GaInN2 [Cm, #8], carbon substituting for nitrogen (site 6 of 6), 1 in 18; DFT (PBE); total spin magnetic moment of the cell 0.996 μB; largest atomic spin magnetic moment 0.286 μB
MgHgZn3S5 [Cm], neutral Zn vacancy (site 2 of 3), 30-atom cell; vdW-DF-C09 (remark: doubtful: the moment doesn't fit the electron count, so bands are partly filled on this k-mesh); total spin magnetic moment of the cell 1.571 μB; largest atomic spin magnetic moment 0.345 μB
Si5C3 [P-43m, #215], manganese substituting for silicon (next to 4 Si), 1 in 20; DFT (PBE) (remark: doubtful: the moment doesn't fit the electron count, so bands are partly filled on this k-mesh); total spin magnetic moment of the cell 1.962 μB; largest atomic spin magnetic moment 1.996 μB
ZrHf3O8 [Pmm2, #25], vanadium substituting for hafnium (site 1 of 2), 1 in 6; SCAN (remark: doubtful); total spin magnetic moment of the cell 1 μB
ZnNaAs [P4/nmm, #129], neutral vacancy on the arsenic sublattice, 24-atom cell; revPBE+D3(BJ) (remark: doubtful); total spin magnetic moment of the cell 0.000 μB; largest atomic spin magnetic moment 0.000 μB
Al3Ga5Se8 [P3m1, #156], silicon substituting for aluminum (site 2 of 3), 1 in 12; PBE+D3(BJ) (remark: doubtful); total spin magnetic moment of the cell 0.308 μB; largest atomic spin magnetic moment 0.039 μB
ThBaBr6 [Pmma, #51], scandium substituting for thorium, 1 in 4; DFT (r2SCAN); total spin magnetic moment of the cell 1 μB; largest atomic spin magnetic moment 0.137 μB
Cd3SSeTe [P1], As substituting for Te (site 1 of 2), 1 in 4; PBEsol+D3 (remark: doubtful: the moment doesn't fit the electron count, so bands are partly filled on this k-mesh); total spin magnetic moment of the cell 0.555 μB; largest atomic spin magnetic moment 0.200 μB
GeC3O8 [C2, #5], nitrogen substituting for oxygen (site 4 of 4), 12.5% N; DFT (PBE); total spin magnetic moment of the cell 1 μB; largest atomic spin magnetic moment 0.569 μB
HgCs2S2 [P21/c, #14], silver substituting for mercury, 1 in 6; DFT (PBEsol); total spin magnetic moment of the cell 1.001 μB; largest atomic spin magnetic moment 0.200 μB
Ga2In4P3As3 [Cm, #8], neutral phosphorus antisite on the gallium site (next to 1 As and 3 P), 36-atom cell; DFT (PBEsol) (remark: doubtful); total spin magnetic moment of the cell 0.161 μB; largest atomic spin magnetic moment 0.030 μB
SnSi3C4 [P-43m, #215], gallium substituting for silicon, 1 in 12; PBE+D3(BJ) (remark: doubtful); total spin magnetic moment of the cell 0.369 μB; largest atomic spin magnetic moment 0.049 μB
Ti3Sr2BaO9 [P-3m1, #164], vanadium substituting for titanium (site 2 of 2), 1 in 6; hybrid DFT (HSE06) (remark: doubtful); total spin magnetic moment of the cell 1 μB; largest atomic spin magnetic moment 0.745 μB
InAlGaScO6 [R3, #146], cadmium substituting for aluminum, 1 in 4; DFT-LDA; total spin magnetic moment of the cell 1 μB; largest atomic spin magnetic moment 0.115 μB
hexagonal perovskite NiRbCl3, neutral vacancy on the nickel sublattice, 30-atom cell; DFT (PBEsol); total spin magnetic moment of the cell 7.998 μB; largest atomic spin magnetic moment 1.299 μB
ZrHfO4 [P-4m2, #115], copper substituting for zirconium, 1 in 4; DFT (PBE); total spin magnetic moment of the cell 3 μB; largest atomic spin magnetic moment 0.952 μB
K2HCl [R-3m, #166], neutral native potassium interstitial, 28-atom cell; LAK (remark: doubtful); total spin magnetic moment of the cell 0.000 μB; largest atomic spin magnetic moment 0.000 μB
Ga5PAs4 [R3m, #160], tin substituting for phosphorus, 1 in 4; DFT (PBEsol) (remark: doubtful); total spin magnetic moment of the cell 0.485 μB; largest atomic spin magnetic moment 0.094 μB
wurtzite InN [P63mc], Eu substituting for In, 25% Eu; DFT-LDA; total spin magnetic moment of the cell 6 μB; largest atomic spin magnetic moment 6.559 μB
β-K2CO3 [C2/c, #15], boron substituting for carbon, 12.5% B; DFT (r2SCAN); total spin magnetic moment of the cell 1 μB; largest atomic spin magnetic moment 0.219 μB
TiSiC2 [P3m1], neutral C vacancy (next to 3 Si and 1 Ti), 36-atom cell; DFT-LDA; total spin magnetic moment of the cell 0.000 μB; largest atomic spin magnetic moment 0.000 μB
Hf2Si3C5 [P3m1], B substituting for C (site 5 of 5), 1 in 15; DFT (PBE); total spin magnetic moment of the cell 1 μB; largest atomic spin magnetic moment 0.310 μB
Mn3Nb3Li4Te2O16 [Cm, #8], neutral vacancy on the lithium sublattice (site 1 of 4), 28-atom cell; r2SCAN+rVV10 (remark: not the ground state); total spin magnetic moment of the cell 15 μB; largest atomic spin magnetic moment 4.057 μB
W4Se7Te [Pm], Bi substituting for W (site 3 of 4), 25% Bi; DFT (PBE) (remark: doubtful); total spin magnetic moment of the cell 0.105 μB; largest atomic spin magnetic moment 0.047 μB